Calculated properties

1. O6Si2Zr (C222, #21), external pressure of 4.5 GPa: r²SCAN volume 16 Å³/atom